Calculated properties

compound & space group & case & functional & remark & result & experiment \\
\hline
rhombohedral AlScY$_{2}$N$_{4}$ & R$\bar{3}$m & Si substitutional on N (SiN) (next to 3 Al and 3 Y), 1 in every 16 substituted & BLYP & doubtful: it includes the strain energy of another functional's geometry & substitution energy 3.73 eV & - \\
tetragonal Mg$_{4}$HgTe$_{5}$ (1 0 0) & I$\bar{4}$ & slab thickness = 5.1 Å & SevenNet-0 (machine-learned potential) & - & surface energy 0.38 J/m2 & - \\
NaCl-type AgCl (1 1 0) & - & slab thickness = 9.6 Å & DFT-PBEsol & - & electron affinity 4.67 eV & AgCl (Fm-3m): electron affinity 3 eV \\
hexagonal NbNaSeS & P$\bar{6}$m2 & - & PET-MAD-S 1.6 (machine-learned potential) & - & shear modulus (Hill average) 45.70 GPa; Young's modulus (Hill average) 113.0 GPa; elastic constant C11 149.9 GPa; elastic constant C12 51.26 GPa; elastic constant C13 31.13 GPa; elastic constant C33 122.7 GPa & - \\
R8 Ge & - & As substitutional (AsGe) (site 1 of 2), 1 in every 32 substituted & DFT-PBE & - & density of states within about 0.4 eV of the Fermi level 0.208 states/eV per atom & - \\
tetragonal Ga$_{2}$InAs$_{3}$ (1 0 0) & I$\bar{4}$m2 & slab thickness = 8.3 Å & PET-OMAD-S (machine-learned potential) & - & surface energy 0.58 J/m2 & - \\
body-centered cubic W & - & - & RPBE & - & density of states within about 0.4 eV of the Fermi level 0.474 states/eV per atom & - \\
Cs2MoTlF6 & Fm-3m & (110) surface, 10.1 Å film & DFT (LDA) & - & computed band gap 0.49 eV & - \\
Li2TaNbO6 & R3 & neutral Nb vacancy, 40-atom cell, from the pure elements & DFT-PBE & - & defect formation energy 17.12 eV & - \\
monoclinic Ni$_{6}$Pt$_{2}$GeSi$_{3}$ & Pm & Al substitutional on Si (AlSi) (site 1 of 3), 1 in every 6 substituted & DFT-PBEsol & - & density of states within about 0.4 eV of the Fermi level 0.383 states/eV per atom & - \\
NaAlSi & P4/nmm & (100) surface, 12.3 Å film & DFT-PBEsol & - & density of states within about 0.2 eV of the Fermi level 0.092 states/eV per atom & - \\
LaNi2Si2 & Fmmm & - & revPBE & doubtful & density of states within about 0.4 eV of the Fermi level 0.717 states/eV per atom & - \\